DFT results

## BaW2O6 (C2/m)
r2SCAN results
average distance from W to its 6 nearest neighbors: 1.995 Å

## stibnite antimony(III) sulfide (Pnma), Zr dopant on a Sb site (ZrSb) (3-fold site), 1/16 substitution
r2SCAN+D3(BJ) results
substitution energy: -3.06 eV

## MgSbSe2I (C2/m)
PBEsol results
volume: 26.9 A^3/atom

## Zr2NbRh (P4/mmm), (110) surface, 4.7 Å film
HSE06 results
remark: doubtful: it includes the strain energy of another functional's geometry
surface energy: 1.71 J/m2

## BaZnP2O7 (barium zinc diphosphate) (P-1), Sr dopant on a Ba site (SrBa), 1/4 substitution
BLYP+D3 results
theoretical width of the largest electronic gap close to E_F: 4.724 eV
theoretical electronic gap between occupied and empty levels: 4.724 eV

## rock-salt plutonium phosphide
r2SCAN results
net spin moment: 2.49 μB per atom
expt.: saturation moment per atom 0.21 μB (NaCl type, extrapolated to 0 K)

## Ag3Zn4Al4 (P-1), neutral antisite Zn on the Al sublattice (ZnAl) (next to 4 Ag, 3 Al and 5 Zn), relative to the pure elements, supercell of 33 atoms
r2SCAN results
energy of formation: -0.01 eV

## InSiTe3 (P-31m), Li dopant on an In site (LiIn), 1/6 substitution
rev-vdW-DF2 results
remark: doubtful
substitution energy: -0.01 eV

## (110) LaAuIn surface (Pnma), 8.1 Å thick layer
HSE06 results
remark: doubtful: it includes the strain energy of another functional's geometry
surface energy: 1.06 J/m2

## Sr4Mg5La (P4/mmm), (110) surface, 11.5 Å film
HSE06 results
vacuum work function: 2.80 eV

## Sb2STe2 (R3m), under +1.2% of biaxial strain in the (0001) plane
rev-vdW-DF2 results
theoretical width of the largest electronic gap close to E_F: 0.387 eV
theoretical electronic gap between occupied and empty levels: 0.387 eV

## YbPtGe (Pnma)
SCAN+rVV10 results
D(E) averaged from about 0.4 eV below to about 0.4 eV above E_F: 0.455 states/eV per atom

## Ca2Pt4Zn3Ga (P-4m2), neutral missing Pt atom (VPt) (site 2 of 3), simulation box of 30 atoms
r2SCAN results
average outward breathing displacement of the defect's nearest neighbours: -0.202 Å
displacement d_max of the most displaced host atom: 0.208 Å

## ScAgZrSe4 (Imma), Al substituting for Sc, 1 in 4
PBEsol results
substitution energy: 2.48 eV

## Hf6Re2WPt3 (Cmmm)
r2SCAN results
theoretical density: 17.19 g cm⁻³
⟨d_NN⟩: 2.832 Å
cell length a: 4.711 Å
b lattice parameter: 14.12 Å
cell parameter along the c axis: 6.427 Å
average distance from Re to its 8 nearest neighbors: 2.824 Å

## YCu4 (I4/mmm)
r2SCAN results
E_form: -0.12 eV atom⁻¹